Calculated properties

With DFT-PBEsol, we obtain for Ga7P4As3 (R3, rhombohedral) (-0.5% biaxial strain parallel to (0001)) a lattice constant a of 10.29 Å, a lattice constant c of 9.600 Å, a density of 4.730 g/cm³, a mean distance to the nearest neighbour of 2.368 Å, a shortest distance from P to its first shell of neighbours of 2.350 Å and a longest distance from P to its first shell of neighbours of 2.366 Å.